DFT results

LiAlS2 in No. 156, (0001) in-plane biaxial strain of +1.5% by DFT-PBEsol → a 3.810 Å, unit-cell parameter c 6.312 Å, theoretical density 2.052 g/cm³, average nearest-neighbour interatomic distance 2.239 Å, minimum first-shell distance around S 2.133 Å, distance from sulfur to the furthest atom in its first coordination sphere 2.573 Å
RbYAl8 in No. 12, (010) in-plane biaxial strain of +0.5% by PET-OMat-S (machine-learned potential) → average volume per atom 22.1 Å3/atom